Q: What does r²SCAN give for Sr₆P₃N [R3̄c, no. 167]?
A: The modulus of elasticity in shear is 25 GPa and the Young modulus is 61 GPa.

Q: What does GGA-PBEsol give for Ti₈C₂N₃ [C2/m, no. 12]?
A: The modulus of elasticity in shear is 114 GPa and the Young modulus is 286 GPa.

Q: What does r²SCAN give for IrEu₂H₄ [I4/mmm, no. 139]?
A: The modulus of elasticity in shear is 26 GPa and the Young modulus is 67 GPa.

Q: What does r2SCAN+rVV10 give for WZn₃O₆ [R3, no. 146]?
A: The modulus of elasticity in shear is 53 GPa and the Young modulus is 143 GPa.

Task: estimate the r2SCAN+rVV10 result for Li₂W₂O₇ (lithium ditungstate) [P1̄, no. 2].
Answer: modulus of elasticity in shear 29 GPa and Young modulus 76 GPa

Task: estimate the r²SCAN result for L12 Pt₃Fe.
Answer: modulus of elasticity in shear 96 GPa and Young modulus 255 GPa

Q: What does r²SCAN give for LaCsP₂S₆ [P2₁/c, no. 14]?
A: The modulus of elasticity in shear is 11 GPa and the Young modulus is 28 GPa.

Q: What does r²SCAN give for CuK₂P [Cmcm, no. 63]?
A: The modulus of elasticity in shear is 12 GPa and the Young modulus is 32 GPa.

Task: estimate the r²SCAN result for Ir₃Hf₅ [P6₁22, no. 178].
Answer: modulus of elasticity in shear 54 GPa and Young modulus 146 GPa

Task: estimate the r²SCAN result for Ga₂₆PdAs₂₇ [F4̄3m, no. 216].
Answer: modulus of elasticity in shear 37 GPa and Young modulus 94 GPa

Q: What does r2SCAN+rVV10 give for MoCa₃O₆ [R3̄, no. 148]?
A: The modulus of elasticity in shear is 51 GPa and the Young modulus is 134 GPa.

Task: estimate the r2SCAN+rVV10 result for SnInSrH [P3m1, no. 156].
Answer: modulus of elasticity in shear 29 GPa and Young modulus 70 GPa

Q: What does r2SCAN+rVV10 give for xilingolite (Bi₂Pb₃S₆)?
A: The modulus of elasticity in shear is 23 GPa and the Young modulus is 60 GPa.

Q: What does r²SCAN give for NaCa3VN4 [P-1]?
A: The modulus of elasticity in shear is 41 GPa and the Young modulus is 106 GPa.

Task: estimate the r²SCAN result for WTi₃ [P2₁/m, no. 11].
Answer: modulus of elasticity in shear 48 GPa and Young modulus 128 GPa

Task: estimate the r²SCAN result for Be₂Tb₃Ge₄ [C2/m, no. 12].
Answer: modulus of elasticity in shear 76 GPa and Young modulus 181 GPa

Q: What does r²SCAN give for Hf₃LiN₄ [Pm3̄m, no. 221]?
A: The modulus of elasticity in shear is 194 GPa and the Young modulus is 464 GPa.

Task: estimate the r2SCAN+rVV10 result for ordered Mg₀.₇₅Zn₀.₂₅Te [Pmn2₁, no. 31].
Answer: modulus of elasticity in shear 15 GPa and Young modulus 39 GPa

Q: What does GGA-PBEsol give for AlMo₃V₄ [P4/mmm, no. 123]?
A: The modulus of elasticity in shear is 72 GPa and the Young modulus is 193 GPa.

Q: What does r²SCAN give for Pd₅Ge₂ [C2/c, no. 15]?
A: The modulus of elasticity in shear is 24 GPa and the Young modulus is 69 GPa.

Task: estimate the r²SCAN result for Zn₅Nb [P4/mmm, no. 123].
Answer: modulus of elasticity in shear 38 GPa and Young modulus 103 GPa

Q: What does r2SCAN+D4 give for Bi₃SbTe₆ [Cm, no. 8]?
A: The modulus of elasticity in shear is 17 GPa and the Young modulus is 42 GPa.

Q: What does r²SCAN give for CuGd₂NaS₄ [Cmcm, no. 63]?
A: The modulus of elasticity in shear is 31 GPa and the Young modulus is 78 GPa.

Task: estimate the r2SCAN+D4 result for AsO₂ (arsenic dioxide) [Pnma, no. 62].
Answer: modulus of elasticity in shear 22 GPa and Young modulus 56 GPa